Simulation summary

The reaction F(g) → F(surface) on F-covered Si(100) at 1.7 F atoms/nm², starting from the clean p(2×2) buckled-dimer surface (cell area 1.18 nm²) was studied in rev-vdW-DF2//r2SCAN+rVV10 (remark: r2SCAN+rVV10 missed its lab check on metals), where its average reaction energy from zero to this coverage equals -5.76 eV.